DFT results

Q: What does PBEsol give for hafnium titanate [C2/m] (biaxially strained by +1.6% in the (001) plane, cell otherwise fixed)?
A: The calculated band gap is 2.71 eV.
In the lab, HfTiO4 (orthorhombic, Pbcn) shows an optical gap of 3.42 eV (nanostructure, nanocrystalline sputtered film, allowed indirect transition, optical transmission).

Task: estimate the LDA result for Pb2SnTiO6 [P4mm] (-1% uniaxial strain along [100]).
Answer: calculated band gap 2.11 eV

Q: What does vdW-DF-cx give for fluorite-type Al2Cu [Fm-3m]?
A: The calculated band gap is 0.00 eV.
As measured, Al2Cu (Al2Cu type, I4/mcm) has a band gap of 0 eV (a metal, no gap).

Task: estimate the HSE06@PBE result for luzonite-type AlGa3As4.
Answer: calculated band gap 1.54 eV
When Ga0.75Al0.25As (alloy, F-43m) is measured, the band gap is 1.81 eV (film, 300 K, direct, reflectivity).

Task: estimate the r²SCAN result for monoclinic hafnium oxide.
Answer: calculated band gap 4.25 eV
Measurements on it find a band gap of 5.8 eV (monoclinic).

Q: What does PBE give for ZrTiGe2Si2 [F222] (under biaxial strain of -0.75% in the (001) plane)?
A: The calculated band gap is 0.00 eV.

Task: estimate the GW (G₀W₀@PBE) result for zinc-blende AlAs [F-43m].
Answer: calculated band gap 2.03 eV
Measurements on AlAs (F-43m) find a band gap of 2.16 eV (298 K).

Q: What does LDA give for PbZnO2 [P4/nmm]?
A: The calculated band gap is 0.35 eV.